Calculated properties

- m-ZrO2 (110) slab in vacuum (P21/c, 8 cation layers), clean film held at -3% biaxial lattice strain: one-shot HSE06 on r2SCAN+rVV10 orbitals and geometries (remark: not checked against measurements) surface formation energy (mean of both faces, relative to the equally strained crystal) 1.51 J/m^2, E − E_bulk(monoclinic P21/c, unstrained) 500.1 meV per cation, parent-crystal energy at the film's strain, referenced to the bulk monoclinic P21/c phase at zero strain 71.5 meV per cation
- polar o-phase (Pca21) HfO2 (110) film with 8 layers of metal ions and vacuum on both sides, polar axis along c, under +3% biaxial strain, clean surfaces: PBEsol on r2SCAN+rVV10 geometries (remark: not checked against measurements) surface formation energy (mean of both faces, relative to the equally strained crystal) 1.53 J/m^2, E − E_bulk(monoclinic P21/c, unstrained) 598.5 meV per cation, parent-crystal energy at the film's strain, referenced to the bulk monoclinic P21/c phase at zero strain 135.9 meV per cation, absolute electrostatic potential energy difference between the vacuum regions on either side of the slab 0.00 eV
- unsupported (210) nanosheet comprising 8 cationic layers of antipolar Pbca-Hf0.5Zr0.5O2, hkl relative to a 10.0 Å × 5.2 Å × 5.1 Å cell, alternating Hf and Zr cation planes, unpassivated: one-shot HSE06 on r2SCAN+rVV10 orbitals and geometries (remark: not checked against measurements) surface formation energy (mean of both faces) 1.58 J/m^2, relative energy ΔE referenced to monoclinic P21/c bulk 506.8 meV per cation, total energy of the corresponding bulk phase relative to the bulk m-phase (P21/c) 55.1 meV per cation
- (100) slab in vacuum with 6 cation layers cleaved from bulk θ-Al2O3 (space group C2/m), indexed on a 11.8 × 2.9 × 5.6 Å cell, 2×1 cell, with 1 × (O replaced by 2 F) on each face per 33 Å² cell: PBEsol on r2SCAN+rVV10 geometries (remark: not checked against measurements) surface formation energy (mean of both faces, relative to the crystal and free HF and H2O at 0 K) 0.47 J/m^2, energy relative to the bulk α (corundum, R-3c) phase and free HF and H2O at 0 K 173.6 meV per cation, energy of the crystal that it was cut from relative to the bulk α (corundum, R-3c) phase 94.7 meV per cation, total-energy change per oxygen atom of the bare film replaced by 2 F, with uptake of HF and release of H2O (exothermic if negative) -0.538 eV, absolute electrostatic potential energy difference between the vacuum regions on either side of the slab 0.00 eV